Simulation summary

Formula; Symmetry; System; Functional; Remark; Result
Ta3Mo2Fe; No. 123; (110) slab, 8.9 Å film; DFT (r2SCAN); doubtful; E_surf 2.8 J/m²
ordered Ga0.4Al0.6As0.8Sb0.2; No. 44; (010) slab, 6.1 Å film; hybrid DFT (HSE06); -; computed E_gap 0.5 eV
Cs6OTe2; No. 147; Sb_Te, 1 in 6; DFT (r2SCAN); -; largest on-site spin moment 0.286 μ_B
IrIn2O6; No. 58; (001) slab, 8.7 Å film; r2SCAN+D3(BJ); -; workfunction 5.0 eV
InGaN2; Pc; O substituting for N (site 3 of 4), 1 in 16; DFT (r2SCAN); -; "unit-cell parameter a 6.473 Å; b lattice parameter 5.809 Å; lattice constant c 6.405 Å; average bond length at the dopant site (4 nearest neighbors) 2.140 Å; relative variation of the volume per atom 0.916 %"
Mg2AuIn; P4/mmm; Ge substituting for In, 1 in 8; DFT (r2SCAN); doubtful; substitutional energy 0.3 eV
PbGe2Br6; No. 12; ultrathin sheet, 3 layers; hybrid DFT (HSE06); -; computed minimum direct band gap 3.173 eV
rock-salt aluminum nitride; -; Pd_Al, 1 in 27; hybrid DFT (HSE06); doubtful: it includes the strain energy of another functional's geometry; substitutional energy 6.6 eV
Sc4In2O; No. 139; (001) slab, 15.1 Å film; r2SCAN+D3(BJ)-ATM; -; E_surf 0.9 J/m²
V4Ga3Si5; No. 1; -; DFT (r2SCAN); -; formation energy -0.1 eV/atom
Zn3As2O8; No. 2; -; PBEsol+U; -; "⟨ε_∞⟩ 3.692; n_∞ (orientational average) 1.921"
YScSe2O6F2; No. 6; -; DFT (r2SCAN); -; ΔE_mix vs. P21/m YSeO3F and P21/m ScSeO3F 21.82 meV per atom